{"compound": "B substituting for Si at the Σ9 (221)[1-10] symmetric tilt grain boundary in diamond-cubic Si", "system": "substituting at Si site lying 2.9 Å from the boundary plane, total charge 0, one solute atom per 1.33 nm²", "method": "r2SCAN", "remark": "not checked against measurements; its zero is rough, as the thin grains aren't like the bulk; a carrier is delocalized, so it depends on the cell's size", "energy change on moving the solute from a substitutional site in bulk Si to the segregation site [eV]": 0.04}